Computed values

At the Hartree-Fock level, LiScNiSi (space group F4̄3m, No. 216) (+1.2% (001) biaxial strain) shows a cell volume per atom of 14.4 Å3/atom.
At the PET-OMAD-S (machine-learned potential) level, CsRbTl₂Hg₂S₄ (space group P2, No. 3) shows a cell volume per atom of 33.6 Å3/atom.
At the rVV10 level, WVS₂Se₂ (space group P6̄m2, No. 187) shows a cell volume per atom of 19.7 Å3/atom.
At the DFT-r2SCAN level, In4As2NP (space group Cm) (+1% uniaxial strain along [001]) shows a cell volume per atom of 24.2 Å3/atom.
At the optB88-vdW level, Pt2SiGe3 (space group P3m1) shows a cell volume per atom of 22.4 Å3/atom.
At the GFN1-xTB (tight binding) level, In₃Ga₂P₅ (space group I4̄m2, No. 119) shows a cell volume per atom of 24.5 Å3/atom.
At the MACE-MPA-0 (machine-learned potential) level, Ni₃InSi₂ (space group P6/mmm, No. 191) shows a cell volume per atom of 14.3 Å3/atom.
At the LAK level, Cs₂Li₄Br₃Cl₃ (space group I222, No. 23) shows a cell volume per atom of 27.5 Å3/atom.
At the PET-OMat-S (machine-learned potential) level, ZrVC (space group P2₁/m, No. 11) shows a cell volume per atom of 14.4 Å3/atom.
According to DFT-PBEsol, BaPb₂V₆O₁₈ (space group C2, No. 5) has a cell volume per atom of 14.9 Å3/atom.
According to DFT-r2SCAN, Ba₂WO₅ (space group Pnma, No. 62) ([001] axis strained uniaxially by +2%) has a cell volume per atom of 15.5 Å3/atom.
According to DFT-r2SCAN, Ga3AlN4 (space group I-42m) has a cell volume per atom of 11.2 Å3/atom.
According to MACE-MPA-0 (machine-learned potential), Na₂ScSbS₄ (space group P2/m, No. 10) has a cell volume per atom of 22.0 Å3/atom.
At the SevenNet-0 (machine-learned potential) level, In3AlSe6 (space group R3) shows a cell volume per atom of 25.3 Å3/atom.
At the DFT-HSE06 level, Nb₃Ni₂ (space group I4/mmm, No. 139) shows a cell volume per atom of 14.7 Å3/atom.
At the PET-OMAD-S (machine-learned potential) level, AuIn₄AlTe₈ (space group P4̄2m, No. 111) shows a cell volume per atom of 33.2 Å3/atom.
According to r²SCAN+rVV10, ZrTe₂ (space group R3̄m, No. 166) (+1% (0001) biaxial strain) has a cell volume per atom of 32.7 Å3/atom.
At the DFT (LDA) level, Ti2HgCl4 (space group C2/m) (at 1 GPa) shows a cell volume per atom of 21.4 Å3/atom.
According to SevenNet-0 (machine-learned potential), MgLu₂SiO₆ (space group I4/m, No. 87) has a cell volume per atom of 10.2 Å3/atom.
At the MACE-MPA-0 (machine-learned potential) level, ZnBe₄Se₂Te₃ (space group I4̄m2, No. 119) shows a cell volume per atom of 21.9 Å3/atom.
According to DFT (LDA), Sn₂Pb₃Si₃ (space group Cmm2, No. 35) has a cell volume per atom of 28.7 Å3/atom.
According to optPBE-vdW, Ti3SeS5 (space group R3) has a cell volume per atom of 20.5 Å3/atom.
According to rev-vdW-DF2, LiGaSeS (space group I2₁2₁2₁, No. 24) has a cell volume per atom of 21.9 Å3/atom.
At the DFT (LDA) level, InAl₃P₂As₂ (space group P4̄m2, No. 115) ([110] axis strained uniaxially by +2%) shows a cell volume per atom of 22.4 Å3/atom.
According to r²SCAN+rVV10, Hf₂V₃Mn (space group R3̄m, No. 166) has a cell volume per atom of 15.4 Å3/atom.
At the SCAN0 level, InAl₃P₂Sb₂ (space group Cm, No. 8) shows a cell volume per atom of 25.4 Å3/atom.
According to SevenNet-0 (machine-learned potential), TaCo2Al (space group Fm-3m) (-2.25% biaxial strain in the (001) plane) has a cell volume per atom of 13.2 Å3/atom.
At the vdW-DF3-opt1 level, LiBaBi (space group P4/nmm, No. 129) shows a cell volume per atom of 31.5 Å3/atom.
At the MACE-MPA-0+D3(BJ) (machine-learned potential) level, MgTeO₄ (space group I4̄, No. 82) shows a cell volume per atom of 20.8 Å3/atom.
At the SevenNet-l3i5 (machine-learned potential) level, BaSrRuCdO6 (space group Cm) shows a cell volume per atom of 14.4 Å3/atom.
At the PET-OMat-S (machine-learned potential) level, FeVF6 (space group Fm-3m) (remark: not the ground state) shows a cell volume per atom of 15.1 Å3/atom.
According to DFT-r2SCAN, In₅GaS₈ (space group I4̄, No. 82) (at 8 GPa) has a cell volume per atom of 19.3 Å3/atom.